Simulation summary

According to r²SCAN, an extra Sb atom in hydrogenated amorphous silicon carbide (SiC:H) with 42% H (Fermi level at mid-gap) (remark: not checked against measurements; the glass is a bond-switching model) has an energetically favoured charge state of 0.00 e.
At the r²SCAN level, Fd-3m diamond containing 1.4×10²¹ cm⁻³ of substitutional Al (0.781% of all C sites) (periodic dopants in charge state q = 0, undoped lattice parameters from r2SCAN) shows a mean lattice strain Δa/a on cell relaxation of 0.474 % and a solute lattice expansion coefficient (linear strain per solute number density) of 3.42 Å3.
At the HISS level, the nitrogen-vacancy pair (N_O–V_O) in monoclinic HfO2 (O sites: CN = 4 to Hf, d_avg = 2.20 Å, and CN = 3 to Hf, d_avg = 2.08 Å, M = 0 μB (q = +1), 1 μB (q = 0)) (remark: such values missed their lab check) shows a full width at half maximum of the emission band at 0 K for electron capture at charge +1 of 0.50 eV.
According to RPBE//rev-vdW-DF2, BH2OC(CF3)(CHC(CF3)(O)) adsorbed on the Ir(100) surface (remark: the same calculation in rev-vdW-DF2 missed its lab check; a lower, chelated state may have been missed; some starts fell apart, so it may be short-lived) has an adsorption energy ΔE_ads (exothermic negative) of 0.46 eV and a ΔEf (references: BH3(g), H2O(g), CH4(g), HF(g), H2(g)) of 10.50 eV.
According to r²SCAN, beryllium diffusing by the vacancy mechanism in Ti3SiC2 [P63/mmc] (substituting for Si, as a complex with a vacant Si site) (remark: not checked against measurements) has a vacancy–solute binding energy, positive for attraction of -0.02 eV.
According to HSE06 on r2SCAN geometries, cubic SrTiO3 (Pm-3m) with Sb on 6.25% of the Ti sites (1.0×10²¹ cm⁻³) (periodic array of neutral dopants, at the undoped r2SCAN lattice, no spin-orbit coupling) (remark: this method missed its lab check; forms that distort the whole host were lower) has a calculated ΔEg (undoped host, same electron density, jellium background) of 0.056 eV, an electron effective mass from the plasma frequency (undoped host in jellium, same n) of 0.682 m_e and an unscreened plasma energy Ep of the undoped host with an equal conduction-electron density on a uniform positive background of 1.46 eV.
At the LDA on r2SCAN+rVV10 geometries level, a shorted thin-film capacitor of wurtzite-structured Al0.67Sc0.33N(0001) with Si-terminated CoSi2(111) as top and bottom electrodes (8 cation planes thick, ordered alloy with zigzag chains of the rarer cation, fluorite-type CoSi2 strained to fit the film, abrupt single-domain model, polarized from bottom to top, with one N vacancy in the outermost layer at the bottom interface, one per 83 Å², neutral cell) (remark: not checked against measurements; an electrode reconstructed) shows a formation energy of a vacancy with respect to N2 at 0 K, without correction of 3.05 eV.
According to r2SCAN with HSE06 band edges, rhenium at the zirconium position (Re_Zr) in ZrO2 [Pca21] (under the most favourable growth conditions for the dopant, Δμ_Re = 0 eV and Δμ_Zr = -6.26 eV relative to the elemental phases) (remark: not checked against measurements) has a charge-state -4 formation energy (EF at the VB maximum) of 19.65 eV.
At the ωB97M-V/SMD//B3LYP-D4 level, the breaking of the Si-N bond by H2PO4⁻(aq) in SiN_x modeled as the cluster Si(NH2)2(OH)-N(SiH3)2 (with 3 extra explicit water molecules and 1 M etchant, via an associative route) (remark: this method missed its lab check) shows a free energy of the pre-reaction complex with respect to the isolated reactants at 25 °C of 4.4 kJ mol⁻¹, a relative Gibbs energy of TS1 (Si-O formation, 25 °C, separated reactants taken as zero) of 34.4 kJ mol⁻¹, a ΔG for forming the first intermediate, an adduct, from the separate reactants at 25 °C of 29.9 kJ mol⁻¹, a Gibbs energy ΔG of transition state 2 (transfer of hydrogen) relative to the infinitely separated reactants at 25 °C of 34.2 kJ mol⁻¹, a ΔG(separated reactants → adduct Int2) at 25 °C of -13.6 kJ mol⁻¹ and a TS3 free energy referenced to the free reactants (H transfer, 25 °C) of 13.2 kJ mol⁻¹.
At the r2SCAN+rVV10 level, the band of the antisymmetric C-H stretch of CH3 bonded to N (the lower in wavenumber of 2 such; 2 modes per cell) at the reacting site after the step N-Hf(NH2)(NMe2)2* + NH3 → N-Hf(NH2)2(NMe2)* + HNMe2 (earlier: Hf(NMe2)4 binds at N-H and loses NMe2 as HNMe2, then NH3 replaces the grafted group's NMe2 with NH2, releasing HNMe2) on β-Si3N4(0001) with 6.0 NH2/nm² and 6.0 NH/nm² (simulation cell of 1.5 nm²) (remark: the product may have lower forms) shows a mean length of the bonds involved in the stretch of 1.103 Å and a k∥ (Cartesian, interatomic, along the bond) of 26.6 eV/Å².
At the HSE level, a Si3≡Si• dangling bond near the HfSiO4/Si(001) interface (0.6 Å into the Si from interface 1, the upper (001) face of Si against HfSiO4, total charge 0, reaction: Si• + H2S → Si-SH + H) (remark: one path at one site in one model; a route with other bond changes is lower; the released atom ends up bonded, not free; an end point may not be fully relaxed; more than one step, with one saddle converged; not checked against measurements) shows an energy of the transition state with respect to the neutral dangling bond plus free H2S of 1.31 eV.
At the r²SCAN level, an O atom (bonded to 1 In and 3 Ga; 3.20 Å from the defect) at interstitial H (charge -1; as a hydroxyl; nearest metals Ga at 2.4 Å, Ga at 2.7 Å, In at 2.8 Å, In at 3.0 Å and Ga at 3.1 Å) in amorphous In-Ga-Zn-O (In:Ga:Zn = 1:4:1) (remark: not checked against measurements; a learned potential made the glass; metals trap two of the electrons, and in HSE06 such forms are almost never as stable as charge +1; without the cell's charged background, about 0.2 eV higher per unit of positive charge; with the core hole its sign may differ) shows an initial-state chemical shift of the O 1s binding energy from its mean in the defect-free film of 0.52 eV and an O 1s binding energy shift in the initial-state approximation, relative to the same atom without the defect of 0.02 eV.